{"formula": "Zr2N2O (100) surface", "sg": "C2/m", "case": "9.5 Å slab", "xc": "HSE", "surface formation energy [J/m^2]": 1.05}
{"formula": "KN3", "sg": "R-3m", "case": "(11-20) surface, 6.2 Å film", "xc": "GGA-PBEsol", "surface formation energy [J/m^2]": 0.17}
{"formula": "HfPdAs (10-10) surface", "sg": "P-62m", "case": "5.7 Å slab", "xc": "HSE", "remark": "doubtful: it includes the strain energy of another functional's geometry", "surface formation energy [J/m^2]": 1.67}
{"formula": "HfTaB4 (11-20) surface", "sg": "P6/mmm", "case": "6.2 Å slab", "xc": "r²SCAN", "surface formation energy [J/m^2]": 3.00}
{"formula": "RuRh2Ga3 (110) surface", "sg": "P4/mmm", "case": "8.5 Å slab", "xc": "HSE", "remark": "doubtful: it includes the strain energy of another functional's geometry", "surface formation energy [J/m^2]": 1.82}
{"formula": "WRh2 (101) surface", "sg": "I4_1/amd", "case": "7.6 Å slab", "xc": "r²SCAN", "surface formation energy [J/m^2]": 3.17}
{"formula": "CaCoNiGe2", "sg": "I-4m2", "case": "(100) surface, 7.9 Å film", "xc": "GGA-PBEsol", "surface formation energy [J/m^2]": 1.46}
{"formula": "Ca2Pd2Bi (100) surface", "sg": "P4/mbm", "case": "11.6 Å slab", "xc": "rev-vdW-DF2", "remark": "doubtful: it includes the strain energy of another functional's geometry", "surface formation energy [J/m^2]": 0.96}
{"formula": "Ti3MoCu2", "sg": "P4/mmm", "case": "(110) surface, 8.9 Å film", "xc": "PET-OMAD-S (machine-learned potential)", "surface formation energy [J/m^2]": 1.97}
{"formula": "Li4SeO5 (001) surface", "sg": "C2/c", "case": "7.8 Å slab", "xc": "LDA", "remark": "doubtful: it includes the strain energy of another functional's geometry", "surface formation energy [J/m^2]": 0.90}
{"formula": "AuZn2Ga (110) surface", "sg": "P4/mmm", "case": "9.8 Å slab", "xc": "LDA", "remark": "doubtful: it includes the strain energy of another functional's geometry", "surface formation energy [J/m^2]": 0.69}
{"formula": "Pd2ZnIn (110) surface", "sg": "Fm-3m", "case": "6.7 Å slab", "xc": "HSE", "remark": "doubtful: it includes the strain energy of another functional's geometry", "surface formation energy [J/m^2]": 1.02}
{"formula": "PbCdSn2Te4 (010) surface", "sg": "C2/m", "case": "11.1 Å slab", "xc": "HISS", "remark": "doubtful: it includes the strain energy of another functional's geometry", "surface formation energy [J/m^2]": 0.24}
{"formula": "Ir5Pd (10-10) surface", "sg": "P-3m1", "case": "9.4 Å slab", "xc": "BLYP", "remark": "doubtful: it includes the strain energy of another functional's geometry", "surface formation energy [J/m^2]": 2.04}
{"formula": "Zr4IrPt", "sg": "P4/mcc", "case": "(101) surface, 4.2 Å film", "xc": "SG4", "remark": "doubtful: it includes the strain energy of another functional's geometry", "surface formation energy [J/m^2]": 1.98}
{"formula": "ZrTiSi2", "sg": "Pmn21", "case": "(100) surface, 7.4 Å film", "xc": "GGA-PBEsol", "surface formation energy [J/m^2]": 2.08}